DFT results

We ran r2SCAN on an O atom (bonded to 2 In and 1 Ga at 1.90 to 2.18 Å) in low-density non-crystalline InGaZnO₄ (mass density 5.53 g/cm³) (quenched sample no. 6, free of defects) (remark: such values missed their lab check; a learned potential made the glass) and found that its quadrupole coupling C_Q of ¹⁷O is 5.64 MHz and its field-gradient asymmetry η is 0.18.